DFT results

crystal & space group & case & method & surface energy [J/m²] \\
\hline
BN & P63/mmc & (0001) surface, ending in BN over BN & r2SCAN+rVV10 & 0.16 \\
(010) orthorhombic MoScO₄ surface & Pbcn & 2 O termination above Mo & r2SCAN+U & 0.93 \\
(0001) hexagonal Ta₇Cu₃O₁₉ surface & P6₃/m & half a plane of O termination above O & r2SCAN meta-GGA & 1.54 \\
(100) tetragonal Pd₈Co surface & I4/mmm & half a plane of CoPd₂ termination above 3 Pd & r2SCAN meta-GGA & 1.85 \\
(001) monoclinic MgAg₃F₆ surface & P2₁/c & Ag termination above F & r2SCAN meta-GGA & 0.55 \\
(11-1) monoclinic Ca₂O₂F₂ surface & C2/m & F termination above O & r2SCAN meta-GGA & 0.55 \\
(110) cubic chromium monogermanide surface & P2₁3 & Ge termination above CrGe & r2SCAN meta-GGA & 1.02 \\
(112) tetragonal Zn₂SeS surface & P-4m2 & Zn₂SeS termination above Zn₂SeS & r2SCAN meta-GGA & 0.47 \\
CrTi2S6 & C2/m & (40-1) surface, ending in S over Ti & r2SCAN+rVV10 & 0.31 \\
(011) orthorhombic Zn₃Rb₂S₄ surface & Ibam & ZnS termination above Rb & r2SCAN meta-GGA & 0.42 \\
Rb2TeSe2 & Cmc21 & (010) surface, ending in Rb over Rb and 2 Se & r2SCAN+rVV10 & 0.31 \\
(110) cubic CrScF₆ surface & Fm-3m & half a plane of F termination above ScCrF₂ & r2SCAN+U & 0.96 \\